When YAlO3 (R-3c) is calculated with BEEF-vdW, with faces that PET-OMat relaxed and DFT didn't, the formation energy of a 5 nm particle, from slabs that a learned potential alone relaxed is -3.219 eV per atom.
When GdAlSi (P-6m2) (face: (0 0 1)) is calculated with r2SCAN, with faces that PET-OMat relaxed and DFT didn't, the formation energy of a 5 nm particle, from slabs that a learned potential alone relaxed is -0.504 eV per atom.